At the r²SCAN+rVV10 level, a C atom (bonded to 3 H and N; one of 6 alike) of intact adsorbed SiH(NMe2)3 on OH-terminated m-HfO2(-111) (terminal OH: 2.3 nm⁻², bridging OH: 2.3 nm⁻²) (coverage = 0.76/nm2) shows a smallest bonded C–H distance of 1.09 angstrom, a longest C–H bond of 1.10 angstrom, a d(C–N) of 1.49 angstrom and a z − z(top heavy atom of the adsorbate-free surface) of 1.4 angstrom. According to r²SCAN+rVV10, a C atom (in C2H6N; bonded to 3 H and N; C-N 1.47 Å) of the adsorbed product of the step SiMe3(NMe2) → SiMe3* + NMe2* on O-precovered Ru(0001) (0.25 ML, hcp sites, 2×2) (coverage = 0.99/nm2) (remark: the product may have lower forms) has a smallest bonded C–H distance of 1.09 angstrom, a longest C–H bond of 1.10 angstrom and a z − z(top heavy atom of the adsorbate-free surface) of 1.6 angstrom. According to r²SCAN+rVV10, a C atom (in a molecule with no bond to the surface; bonded to 2 H and 2 C; one of 2 alike) of intact adsorbed BuNH2 on (101) surface of α-cristobalite SiO2 with a single-silanol density of 4.9 nm⁻² (coverage = 0.61/nm2) has a smallest bonded C–H distance of 1.09 angstrom, a longest C–H bond of 1.10 angstrom, a bond length d(C-C) of 1.52 angstrom and a z − z(top heavy atom of the adsorbate-free surface) of 1.8 angstrom. According to r²SCAN+rVV10, a C atom (bonded to 2 H and C, and to 2 Mo of the surface) of intact adsorbed C2H4 on Mo(110), with half a layer of O in threefold hollows (2×1) (coverage 0.89 per nm²) (remark: a bond of the surface opens) has a smallest bonded C–H distance of 1.09 angstrom, a longest C–H bond of 1.10 angstrom, a bond length d(C-C) of 1.50 angstrom, a d_min(C_ads–Mo_surf) of 2.20 angstrom, a max. C-Mo bond length (adsorbate-substrate) of 2.47 angstrom and a z − z(top heavy atom of the adsorbate-free surface) of 0.9 angstrom. According to r²SCAN+rVV10, a C atom (in C3H7Cl2Si; bonded to 2 H and 2 C) of reacted Si(nPr)Cl3 (split into C3H7Cl2Si (on O) and Cl (with no bond to the surface)) on amorphous Al2O3 with 7.2 OH groups/nm² (coverage = 0.90/nm2) (remark: one small patch, and a learned potential made the glass; the surface is metastable, as it has a lower form; other products may be lower) has a smallest bonded C–H distance of 1.09 angstrom, a longest C–H bond of 1.10 angstrom, a d_min(C–C) of 1.52 angstrom, an upper end of the C–C bond-length range of 1.54 angstrom and a z − z(top heavy atom of the adsorbate-free surface) of 2.4 angstrom. According to r²SCAN+rVV10, a C atom (in CH3; bonded to 3 H, and to 2 Ru and Al of the surface) of reacted SiMe3(OMe) (split into C3H9OSi (on Al and Ru) and CH3 (on Al and Ru)) on clean (110)-oriented RuAl surface (coverage = 1.00/nm2) (remark: other products may be lower) has a smallest bonded C–H distance of 1.10 angstrom, a longest C–H bond of 1.13 angstrom, a d_min(C_ads–Ru_surf) of 2.27 angstrom, a max. C-Ru bond length (adsorbate-substrate) of 2.29 angstrom, an adsorbate–surface C–Al bond length of 2.28 angstrom and a z − z(top heavy atom of the adsorbate-free surface) of 1.7 angstrom. According to r²SCAN+rVV10, a C atom (bonded to 3 H and C; one of 3 alike) of intact adsorbed AlEt3 on O-covered Ir(111) (0.25 ML, fcc sites, 2×2) (coverage = 0.98/nm2) (remark: at best metastable, as a reacted form is lower) has a smallest bonded C–H distance of 1.09 angstrom, a longest C–H bond of 1.15 angstrom, a bond length d(C-C) of 1.51 angstrom and a z − z(top heavy atom of the adsorbate-free surface) of 1.8 angstrom. At the r²SCAN+rVV10 level, a C atom (bonded to 3 H and O; one of 4 alike) of intact adsorbed Hf(OMe)4 on clean Cu(111) (coverage = 1.14/nm2) shows a smallest bonded C–H distance of 1.09 angstrom, a longest C–H bond of 1.10 angstrom, a d(C–O) of 1.40 angstrom and a z − z(top heavy atom of the adsorbate-free surface) of 3.6 angstrom. According to r²SCAN+rVV10, a C atom (bonded to 3 H and N; one of 2 alike) of intact adsorbed SiMe3(NMe2) on InGaZnO4 (amorphous, bare surface) (coverage = 0.86/nm2) (remark: one small patch, and a learned potential made the glass) has a smallest bonded C–H distance of 1.09 angstrom, a longest C–H bond of 1.10 angstrom, a d(C–N) of 1.49 angstrom and a z − z(top heavy atom of the adsorbate-free surface) of 0.8 angstrom. According to r²SCAN+rVV10, a C atom (in C10H24MoN3; bonded to 3 H and N; one of 2 alike) of the adsorbed product of the step N-H* + Mo(NtBu)2(NMe2)2 → N-Mo(NtBu)2(NMe2)* + HNMe2 on β-Si3N4(0001) (6.0 NH2/nm², 6.0 NH/nm²) (coverage = 0.67/nm2) (remark: the product may have lower forms) has a smallest bonded C–H distance of 1.09 angstrom, a longest C–H bond of 1.10 angstrom, a d(C–N) of 1.45 angstrom and a z − z(top heavy atom of the adsorbate-free surface) of 2.4 angstrom.